Computed values

According to scalar-relativistic r²SCAN, an isolated Na⁰–Hf⁰ atom pair (lowest state found, referenced to the free atoms) (remark: not checked against measurements; lacks spin-orbit coupling, which matters here) has an interaction energy ΔE_int at 2.6 Å of 0.070 eV and an interaction energy ΔE_int at 2.8 Å of -0.170 eV.
According to CCSD(T)//PBE0-D3(BJ), the gas-phase reaction Si(NEtMe)(OMe)3 → SiH(OMe)3 + MeN=CHMe (remark: not checked against measurements) has a ΔrH(298 K) of 147.1 kJ mol⁻¹.
At the ωB97M-V//ωB97X-D3(BJ) level, gaseous AlCl2(dmp) (name: dichloro(3-dimethylaminopropyl)aluminium) (remark: not checked against measurements) shows a VIE of 9.51 eV and an adiabatic ionization energy of 8.39 eV.
According to transition-state theory on CCSD(T)//PBE0-D3(BJ), the gas-phase reaction RhCp(C2H4)2 + NH3 → Rh(NH2)(C2H4)2 + CpH (remark: not checked against measurements; the saddle lies below the separated products; the barrier from the reactants' complex may be much higher) has a log10 of the rate per molecule in s⁻¹ at a co-reactant partial pressure of 100 Pa and 200 °C of -17.1, a log10 of the rate per molecule in s⁻¹ at a co-reactant partial pressure of 100 Pa and 300 °C of -13.7 and a log10 of the rate per molecule in s⁻¹ at a co-reactant partial pressure of 100 Pa and 400 °C of -11.4.
At the harmonic transition-state theory on RPBE//rev-vdW-DF2 level, Ta(NH2)Cl* → Ta(NH2)* + Cl* on the N-terminated ε-TaN(10-11) surface shows a log10 k_fwd (s⁻¹) at 200 °C of 4.2, a log10 k_fwd (s⁻¹) at 300 °C of 5.7, a log10 k_fwd (s⁻¹) at 400 °C of 6.7 and a log₁₀(k_−1/s⁻¹), reverse step, per site with θ = 1 for each reacting adsorbate, T = 300 °C of 9.9.
At the optB88-vdW//rev-vdW-DF2 level, the reaction acac* → CH3C(O)CHC(CH2)O* + H* on Al/Sc-terminated Al3Sc(111) (acac: acetylacetonate) (remark: the same calculation in rev-vdW-DF2 missed its lab check) shows a forward barrier E_a,fwd, referenced to the adsorbed reactant of 0.81 eV.
At the HSE06 on r²SCAN geometries level, an O atom (bonded to 1 In and 2 Ga; 4.00 Å from the defect) at interstitial H (charge -1; as H on metal; nearest metals Ga at 1.7 Å, In at 2.3 Å, Ga at 2.5 Å, In at 2.8 Å and In at 3.1 Å) in amorphous InGaO_x (In/Ga = 1/5) (remark: such values missed their lab check; a learned potential made the glass; usually not the lowest form at this charge) shows an oxygen-17 quadrupolar coupling C_Q of 4.42 MHz.
According to r²SCAN+rVV10, the reaction Si-O + H2 → Si-H + H-O of one molecule with one Si-O bond in phosphosilicate glass (P/Si molar ratio 0.125, simulated as Si32P4O74) (saddle-point geometry for one typical bond, originally r(Si–O) = 1.62 Å, θ(Si–O–Si) = 137°, CN(attacked Si) = 4 O, CN(leaving O) = 2 Si) (remark: the glass is a bond-switching model) has an imaginary wavenumber ν̃‡ with the spectator glass atoms fixed of 1100 cm^-1, a leaving-group distance d(Si–O_lg) at the attacked Si of 1.92 Å, a Si–H distance (attacked atom to the molecule's attacking atom) of 1.63 Å, a distance d(H–H) between the molecule's attacking atom and the atom being transferred of 1.03 Å and a d(O_leaving–H_transferred) of 1.19 Å.
According to DFT-PBEsol, TiO2 (anatase, 16 f.u.) with 1 of the Ti sites occupied by Pb and 1 of the O sites vacant (lowest-energy configuration found, zero stress, space group Pm, axes of the ideal anatase cell with a ≤ b) (remark: not checked against measurements; the cell is polar, so this may be a frozen ferroelectric's response; includes local shifts around the defects) has an ionic polarization P_ion (nominal charges) of 10.8 μC/cm².
At the r²SCAN with HSE06 band edges level, the point defect Ar_{i} in rhombohedral barium titanate (R3m) (under the most favourable growth conditions for the dopant, Δμ_Ar = 0 eV relative to the elemental phase) (remark: a lower state may be missing; not checked against measurements) shows a formation energy in the +1 charge state with the Fermi level at the valence band maximum of 6.18 eV.
At the r²SCAN+rVV10 level, the reaction O-H* + Ru(cymene)(chd) → O-Ru(chd)(cymene·H)* (Ru(cymene)(chd) = (1,3-cyclohexadiene)(p-cymene)ruthenium) at a full inhibitor layer of acetic acid (bound by AcOH + OH* → C2H3O2* + H2O; 3.4 per nm²) on amorphous SiO2 with 4.1 OH per nm² (1.45 nm² cell) (remark: not checked against measurements; an unconfirmed saddle; one patch of a glass that a learned potential made; the slab has a lower form) shows an E_TS relative to the separated reactants of 1.99 eV, a transition-state energy relative to the adsorbed state of 2.86 eV and a ΔE‡ shift of the TS level by the inhibitor (inhibited − uninhibited, best site on each) of 1.70 eV.
At the HSE06 on r²SCAN geometries level, an O atom (bonded to 3 In and 1 Zn; 3.90 Å from the defect) at an O vacancy holding one H (charge +1; as H on metal; the missing O was bonded to 3 In and 1 Ga; nearest metals In at 2.2 Å, In at 2.2 Å, In at 2.3 Å, Ga at 2.4 Å and In at 3.1 Å) in a-In–Ga–Zn–O with cation ratio In:Ga:Zn = 4:1:1 (remark: such values missed their lab check; a learned potential made the glass) shows an oxygen-17 quadrupolar coupling C_Q of 1.56 MHz.
At the DFT-r2SCAN level, antipolar orthorhombic Pbca HfO2 with a silicon cation fraction of 6.25% (lattice-matched to the polar phase's (001) plane under -1% biaxial strain, own minimum-energy orientation, cation disorder from a single Hf30Si2O64 SQS) (remark: not checked against measurements) shows a short lattice constant of the pseudocubic cell of 4.947 Å, an intermediate edge length of the pseudocubic cell of 5.055 Å and a longest edge of the pseudocubic cell of 5.245 Å.
According to ωB97M-V with measured sublimation enthalpies, the reaction Rh(EtCp)(CO)2(g) + 41/2 H2O2(g) → Rh(s) + 9 CO2(g) + 25 H2O(g) (remark: this method missed its lab check) has a change in enthalpy on reaction, ΔH, at 298 K of -67.75 eV.
At the PBE0-D3(BJ)//ωB97X-D3(BJ) level, the gas-phase dissociative ionization e⁻ + GeCl2(OEt) → GeCl(OEt) + Cl⁺ + 2 e⁻ (remark: not checked against measurements) shows a thermodynamic threshold energy at 0 K of 14.93 eV.
At the ωB97X-D3(BJ) level, the product complex of the gas-phase ligand exchange Cu(dmap)2 + SiH2Cl2 → Cu(dmap)Cl + SiH2ClOCH(CH2N(CH3)2)(CH3) (doublet; dmap: 1-dimethylamino-2-propoxide) shows a d(Si–O) for the bond formed by the reaction of 1.65 Å and a Si-O Mayer bond order (bond formed by the reaction) of 1.06.
At the HSE06 ΔSCF on r²SCAN geometries level, the point defect Si_{Ga} in InGaZnO4 (IGZO) (P2/m) (Ga and Zn ordered in rows, charge +1, atom: O with 1 Si at 1.67 Å, 1 Ga at 2.00 Å and 1 Zn at 2.10 Å, 1.7 Å from the defect) (remark: such values missed their lab check) shows an O 1s XPS chemical shift vs. the equivalent site in the defect-free crystal of 1.07 eV and an O 1s core-level binding energy shift relative to the average over O sites in the perfect crystal of 1.34 eV.
According to HSE06 on r²SCAN+rVV10 geometries, Hf0.5Zr0.5O2 in the polar orthorhombic Pca2_1 phase ((111) epitaxial film, -2% biaxial strain, alloy modeled by one Hf16Zr16O64 SQS, polarization reversal of 32 formula units along the lowest path found without constraints) (remark: not checked against measurements) has a polarization switching barrier of 29.2 meV per formula unit.
At the DFT-HSE06 level, near-interface oxygen vacancy in a-HfO2/a-In2O3 (distance to interface 2 = 6.5 Å, in a-In2O3, In coordination number 4) (remark: one site in one model; one charge is only metastable; the glass itself may hold the carrier; not converged with the cell's size; a lower structure may be missing; this method missed its lab check) shows an ε(+2/+1) − E_VBM, a-In2O3 of 2.86 eV, an energy from the +2/+1 transition level up to the amorphous In2O3 CBM of -0.83 eV, an ε(+2/+1) − E_VBM, a-HfO2 of 2.96 eV, an energy from the +2/+1 transition level up to the amorphous HfO2 CBM of 2.59 eV, an ε(+2/0) − E_VBM, a-In2O3 of 2.43 eV and an energy from the +2/0 transition level up to the amorphous In2O3 CBM of -0.40 eV.
According to rev-vdW-DF2//r²SCAN+rVV10, the etch reaction MgO(s) + 2 HCl(g) + TMEDA(g) → MgCl2(TMEDA)(g) + H2O(g) (TMEDA = tetramethylethylenediamine) of bulk MgO (Fm-3m) (remark: only r2SCAN+rVV10 has a lab check's verdict) has a total reaction energy per atom removed of -0.88 eV.
According to PBEsol ΔSCF on HSE06 geometries, an O atom (bonded to 1 Al at 1.80 Å and 2 Hf at 2.10 to 2.13 Å; 2.5 Å into the amorphous HfO2 from the SiO2/HfO2 interface nearest the channel's lower face) in a stack of Al-doped HfO2/SiO2 on Si(001) (remark: atoms' shifts narrowly missed their lab check; one small model of the interface; a final state kept from drawing electrons into an empty level; includes this model's interface dipole) has a shift in oxygen 1s binding energy from the average for atoms inside the amorphous SiO2 layer atop the channel of -0.20 eV, an initial-state component of the O 1s binding-energy shift, referenced to the average peak position inside the a-SiO2 on the channel's top surface of 0.83 eV and a final-state term of ΔBE(O 1s) vs. avg. BE inside a-SiO2 on the channel's top side of -1.03 eV.
At the HSE06 on r²SCAN geometries level, an O atom (bonded to 2 Ga and 2 Zn; to 2 Ga and 1 Zn without the defect; 3.07 Å from the defect) at an O vacancy (charge +2; the missing O was bonded to 2 Ga and 1 Zn; nearest metals Ga at 1.9 Å, Ga at 2.0 Å, Zn at 2.2 Å, Zn at 3.1 Å and Ga at 3.2 Å) in amorphous Ga-Zn oxide (Ga:Zn = 1:1) (remark: such values missed their lab check; a learned potential made the glass) shows an oxygen-17 quadrupolar coupling C_Q of 3.22 MHz.
At the RPBE on rescaled r²SCAN geometries level, a free-standing 0.64 nm thick (001) film of TiSi2 (Fddd) (with a the shortest axis and c the longest, 3 atomic layers, with 5.1 F atoms/nm² adsorbed in an ordered layer on the top face) (remark: functionals differ widely on its moments) shows a density of states at the Fermi energy per conductor atom of 0.725 states/(eV atom).
According to PBE0-D3(BJ), gaseous GeCl3(OEt) has an electric dipole moment of 1.93 D, an energy of the highest occupied molecular orbital of -8.81 eV, a calculated ΔE_HOMO-LUMO of 6.96 eV, a zero-point vibrational energy (ZPVE) of 197.0 kJ mol⁻¹, a standard absolute molar entropy, 298 K of 424 J/(mol K) and a harmonic frequency of the strongest IR band of 1090 cm^-1.
According to DFT-r2SCAN, polar o-ZrO2 co-doped on the cation sublattice with Y (12.5%) and Mo (6.25%) (unstressed, one Zr26Y4Mo2O64 special quasi-random structure, single-domain, long axis labelled 1, positive 3 along the polarization relative to the fluorite parent phase) (remark: not checked against measurements) has an e33 of -1.93 C/m2, an e31 of -2.64 C/m2, an e32 of -2.13 C/m2, an e15 of -0.36 C/m2 and an e24 of 0.63 C/m2.
At the CCSD(T)//ωB97X-D3(BJ) level, the gas-phase ion-pair formation e⁻ + CoCp → Co⁺ + Cp⁻ + e⁻ (remark: not checked against measurements) shows a thermodynamic threshold energy at 0 K of 9.06 eV.
According to r²SCAN ΔSCF, the O atom (of those within 4 Å) whose 1s level changes most at an O vacancy holding one H (charge -1; with two electrons trapped on metals) in a-In–Ga–Zn–O with cation ratio In:Ga:Zn = 2:1:2 (remark: not checked against measurements; a learned potential made the glass; without the cell's charged background, about 0.2 eV higher per unit of positive charge; most sites may ionize in a larger cell; some sites aren't minima in HSE06; some sites include a lasting rearrangement of the glass; most sites are probably less stable than at charge +1) has an O 1s XPS binding-energy shift from the element's mean in the defect-free film (10-site average) of -0.19 eV, an O 1s chemical shift with respect to the average O 1s binding energy in the defect-free film, lowest of 10 sites of -0.92 eV and an O 1s core-level shift (CLS) from the mean O 1s BE of the defect-free film, maximum across 10 sites of 0.63 eV.
At the PBEsol + Boltzmann transport with a constant relaxation time level, YRh4B4 (P42/nmc) (r2SCAN structure) (remark: the same calculation in r2SCAN missed its lab check on Hall coefficients for a constant mean free path) shows a low-field Hall coefficient R_0 for H ∥ a at T = 295 K of -0.866 ×10⁻¹⁰ m³/C, an ordinary weak-field Hall coefficient at 295 K with the field along the c axis (negative for electron-like carriers) of -2.69 ×10⁻¹⁰ m³/C and an ordinary Hall effect (OHE) coefficient averaged over orientations at 295 K (weak field, negative for electrons) of -1.48 ×10⁻¹⁰ m³/C.
According to LAK on r²SCAN geometries, an O atom (bonded to 2 Ga and 1 Zn; 3.68 Å from the defect) at an O vacancy (charge +2; the missing O was bonded to 3 Ga; nearest metals Ga at 2.2 Å, Ga at 2.2 Å, Ga at 2.8 Å, Ga at 3.3 Å and Zn at 3.4 Å) in amorphous GaZnO_x (Ga/Zn = 2/1) (remark: such values missed their lab check; a learned potential made the glass; includes a lasting rearrangement of the glass) has an oxygen-17 quadrupolar coupling C_Q of 5.12 MHz.
According to ωB97X-D3(BJ), gaseous RuOBr4⁻ (doublet, anion of: tetrabromooxoruthenium) has a Hirshfeld charge on Ru of 0.47 e, a Hirshfeld charge on O of -0.24 e, a min. signed Hirshfeld charge on one Br atom of -0.37 e, a most positive bromine Hirshfeld atomic charge of -0.24 e, a Hirshfeld spin density on Ru of 0.57 and a Hirshfeld spin density on O of 0.39.
At the DFT-r2SCAN level, the hcp Ru Σ7 (21-30)[0001] symmetric tilt GB with Si at the boundary (on Ru sites, solute coverage 1.64 atoms/nm²) (remark: the solute changed the boundary's structure) shows a minimum Si-Ru distance of 2.34 Å, a net Bader charge of the Si solute atom of 0.61 e and an extra boundary-normal displacement of the grains compared with the clean boundary (positive = expansion) of -0.09 Å.
At the PBEsol on r²SCAN+rVV10 geometries level, Zr-alloyed CaTiO3 perovskite with 4 Zr on the Ti sublattice per 8 formula units (P1, one SQS, σ_ij = 0, pseudocubic frame with a ≤ b ≤ c) (remark: this method missed its lab check) shows a high-frequency dielectric constant along a of 5.14, an ε_∞ along b of 5.21 and an optical-frequency dielectric constant for E ∥ c of 5.20.